r²SCAN+rVV10 with HSE06 band edges predicts that a CuGaO₂(011̄2)/TiO₂(100) (P4₂/mnm) stack has a VBO (CuGaO₂ relative to TiO₂) of 1.77 eV and a CBO (CuGaO₂ relative to TiO₂) of 0.840 eV.

r²SCAN+rVV10 predicts that PtSi(011) deposited on Au₂O₃(010) (remark: this method failed a lab check: work of separation) has an interfacial work of separation of 3.43 J/m².

r²SCAN+rVV10 gives P4/mmm Sr2Nb5O9(001) on Fm-3m TiN(100) an interfacial work of separation of 2.68 J/m², a shortest distance across the interface of 2.09 Å and a ΔΦ (Sr₂Nb₅O₉ relative to TiN) of 0.363 eV.

r²SCAN+rVV10 with HSE06 band edges predicts that an Ag₂GeO₃(001)/SnO₂(110) stack, coincidence cell 2 has a VBO (Ag₂GeO₃ relative to SnO₂) of 1.82 eV and a CBO (Ag₂GeO₃ relative to SnO₂) of 0.207 eV.

r²SCAN+rVV10 with HSE06 band edges predicts that P63/mmc Zr(10-10) on I-42m Zr3GeO8(001) (remark: this method failed a lab check: a barrier's change between two metals on one substrate) has a φ_Bn of 1.35 eV and a φ_Bp of 4.36 eV.

r2SCAN gives a Na contact to GaSb(001) an interface energy of -1.29 J/m².

r2SCAN predicts that hexagonal Zr₂GeTe [P6₃/mmc] has a −ΔE for reaction with Mg(s) of 0.58 eV per Mg atom and a first-stage gravimetric Mg uptake capacity of 4.2 %.

r²SCAN+rVV10 with HSE06 band edges predicts that a Bi₂Te₂Se(0001)/trigonal Si₃N₄(101̄0) stack has a VBO (Bi₂Te₂Se relative to Si₃N₄) of 1.09 eV and a CBO (Bi₂Te₂Se relative to Si₃N₄) of -4.76 eV.

r²SCAN+rVV10 gives Na(110) deposited on ZrSi₂(010), coincidence cell 4 a shortest distance across the interface of 2.80 Å and a ΔΦ (Na relative to ZrSi₂) of -2.51 eV.

r²SCAN+rVV10 with HSE06 band edges predicts that Fm-3m Cu(100) on P4/ncc Sr3SiO5(100) (remark: this method failed a lab check: a barrier's change between two metals on one substrate) has a φ_Bn of 3.18 eV and a φ_Bp of 2.43 eV.

r²SCAN+rVV10 predicts that Fm-3m Ag(110) on Ia-3 Pr2O3(110) (remark: this method failed a lab check: work of separation) has an interfacial work of separation of 1.14 J/m².

r²SCAN+rVV10 gives an Ir(111)/InTaO₄(010) stack a metal–substrate distance of 2.01 Å.

r²SCAN+rVV10 gives Hf(0001) on HfO2(110) (polar orthorhombic hafnia structure) (remark: this method failed a lab check: a work of adhesion's change between two substrates) an interfacial work of separation of 2.37 J/m², a work of adhesion W_ad (at most 2γ_metal) of 2.37 J/m² and a wetting angle θ of 84.5 °.

r²SCAN+rVV10 gives KAgO(110) deposited on MgF₂(101) an interfacial work of separation of 0.650 J/m², a shortest distance across the interface of 2.16 Å and an interface dipole barrier of -2.88 eV.

r²SCAN+rVV10 with HSE06 band edges gives Im-3m Ta(110) on Cmcm NaAlF4(010) (remark: this method failed a lab check: a barrier's change between two metals on one substrate) a φ_Bn of 2.94 eV and a φ_Bp of 6.36 eV.

HSE06 with spin–orbit coupling gives HgCdS (Hg content 50%)/Zn₀.₇₅Mg₀.₂₅S₀.₄₃₇₅Te₀.₅₆₂₅, coherently strained to (001)-oriented InP a CBO (Zn₀.₇₅Mg₀.₂₅S₀.₄₃₇₅Te₀.₅₆₂₅ relative to Hg₀.₅Cd₀.₅S) of 1.58 eV, a VBO (Hg₀.₅Cd₀.₅S relative to Zn₀.₇₅Mg₀.₂₅S₀.₄₃₇₅Te₀.₅₆₂₅) of -0.562 eV, a theoretical energy gap of Hg₀.₅Cd₀.₅S of 1.16 eV and a theoretical energy gap of Zn₀.₇₅Mg₀.₂₅S₀.₄₃₇₅Te₀.₅₆₂₅ of 2.17 eV.